{"formula": "monoclinic Pb4Sn4Se2Te3S3", "sg": "Pm, no. 6", "xc": "sX-LDA", "remark": "doubtful: it includes the strain energy of another functional's geometry", "formation energy referenced to the R3m phases of Pb2Sn2SeTe3 and Pb2Sn2SeS3 [meV atom⁻¹]": 29.91}